Calculated properties

Sc3Ru4Ga (P4/mmm) by DFT-r2SCAN => mean imaginary part of the interband dielectric function from 800 to 2500 nm 20